Computed values

Q: What does HSE06+D3(BJ) give for ZrTe₂ in P6₃mc, No. 186 (under uniaxial strain of +1.2% in the [11-20] direction)?
A: The N(E) within ~0.2 eV of EF is 0.150 states/eV per atom.

Task: estimate the DFT-LDA result for Hf in Im-3m.
Answer: N(E) within ~0.2 eV of EF 1.893 states/eV per atom and mean magnitude of the group velocity on the Fermi surface 4.015 10⁵ m/s

Q: What does r2SCAN meta-GGA give for Eu2Zn7Al in P-4m2 (-1% uniaxial strain along [110]) (remark: doubtful)?
A: The N(E) within ~0.2 eV of EF is 0.916 states/eV per atom and the DOS spin polarization near EF is 45.77 %.

Q: What does r2SCAN-L give for TiCo₄Cu in F-43m, No. 216 (remark: doubtful)?
A: The N(E) within ~0.2 eV of EF is 1.126 states/eV per atom, the DOS spin polarization near EF is -67.16 % and the highest spin magnetic moment among all atomic sites is 1.421 μB.

Q: What does HSE06 hybrid DFT give for Zr₈W in I4/mmm, No. 139?
A: The N(E) within ~0.2 eV of EF is 1.262 states/eV per atom.

Task: estimate the MN15-L result for NaLi₂CrO₄ in I-42m, No. 121.
Answer: N(E) within ~0.2 eV of EF 0.402 states/eV per atom, DOS spin polarization near EF 100 % and highest spin magnetic moment among all atomic sites 1.262 μB

Task: estimate the HSE06 hybrid DFT result for L10 AuCu ((100) in-plane biaxial strain of -4.5%, no out-of-plane cell relaxation).
Answer: N(E) within ~0.2 eV of EF 0.201 states/eV per atom, mean magnitude of the group velocity on the Fermi surface 12.77 10⁵ m/s, strain energy Es 71.44 meV atom⁻¹ and average in-plane stress (tensile positive) -19.29 GPa

Q: What does DFT-LDA give for Ir₇Pt in Fmm2, No. 42 (under uniaxial strain of -1.5% in the [001] direction)?
A: The N(E) within ~0.2 eV of EF is 1.241 states/eV per atom.

Task: estimate the BLYP result for Zr₂Pd₂Sn in P4/mbm, No. 127.
Answer: N(E) within ~0.2 eV of EF 0.506 states/eV per atom

Task: estimate the MS-B86bl result for NbRu5Al4 in P4/mmm.
Answer: N(E) within ~0.2 eV of EF 0.600 states/eV per atom

Task: estimate the DFT-LDA result for NiAlSn in I4mm, No. 107.
Answer: N(E) within ~0.2 eV of EF 0.524 states/eV per atom and mean magnitude of the group velocity on the Fermi surface 7.452 10⁵ m/s

Task: estimate the MS-B86bl result for MnCo₃Pt₂Ni₂ in P-4m2, No. 115.
Answer: N(E) within ~0.2 eV of EF 0.550 states/eV per atom, DOS spin polarization near EF -33.84 % and highest spin magnetic moment among all atomic sites 3.573 μB

Q: What does r2SCAN+rVV10 give for A15 V₃Co ((110) biaxial strain, ε = +1%)?
A: The N(E) within ~0.2 eV of EF is 0.650 states/eV per atom, the strain energy Es is 3.094 meV atom⁻¹ and the average in-plane stress (tensile positive) is 4.037 GPa.

Q: What does r2SCAN meta-GGA give for CrCu7 in Fm-3m?
A: The N(E) within ~0.2 eV of EF is 0.327 states/eV per atom, the DOS spin polarization near EF is -26.10 % and the highest spin magnetic moment among all atomic sites is 3.564 μB.

Q: What does PBEsol+SOC give for SmLa₂O₄Cl in P4/mmm, No. 123?
A: The N(E) within ~0.2 eV of EF is 0.790 states/eV per atom, the highest spin magnetic moment among all atomic sites is 4.935 μB and the maximum absolute local orbital moment is 1.810 μB.

Q: What does r2SCAN+rVV10 give for TaSe₂ in R-3m, No. 166 ((0001) biaxial strain, ε = -1.6%)?
A: The N(E) within ~0.2 eV of EF is 0.491 states/eV per atom and the mean magnitude of the group velocity on the Fermi surface is 5.438 10⁵ m/s.

Task: estimate the WC result for Zr₂Nb₂Ge₃ in C2/m, No. 12.
Answer: N(E) within ~0.2 eV of EF 0.438 states/eV per atom

Q: What does r2SCAN-L give for TiRhCu₂ in I4/mmm, No. 139 (+3% [100] uniaxial strain, lateral dimensions fixed)?
A: The N(E) within ~0.2 eV of EF is 0.449 states/eV per atom and the mean magnitude of the group velocity on the Fermi surface is 3.622 10⁵ m/s.

Task: estimate the OFR2 result for VAu in P4/mmm (+1.5% uniaxial strain along [001]).
Answer: N(E) within ~0.2 eV of EF 1.160 states/eV per atom, mean magnitude of the group velocity on the Fermi surface 3.542 10⁵ m/s, strain energy Es 0.724 meV atom⁻¹ and σ (uniaxial, tension positive) 1.760 GPa

Q: What does DFT (PBEsol) give for PdSn3Bi3 in I4mm?
A: The N(E) within ~0.2 eV of EF is 0.526 states/eV per atom.

Q: What does PBEsol+SOC give for MnCu₄Al₅ in P4/mmm, No. 123?
A: The N(E) within ~0.2 eV of EF is 0.355 states/eV per atom, the highest spin magnetic moment among all atomic sites is 1.080 μB and the maximum absolute local orbital moment is 0.023 μB.

Q: What does HISS give for C15 PuNi2 in Fd-3m?
A: The N(E) within ~0.2 eV of EF is 0.638 states/eV per atom, the DOS spin polarization near EF is 71.21 % and the highest spin magnetic moment among all atomic sites is 4.941 μB.

Q: What does HSE06+D3(BJ) give for NbSn₂S₆ in C2/m, No. 12?
A: The N(E) within ~0.2 eV of EF is 0.155 states/eV per atom.

Q: What does HISS give for RhPt5Ni4 in P4/mmm (remark: doubtful)?
A: The N(E) within ~0.2 eV of EF is 0.284 states/eV per atom.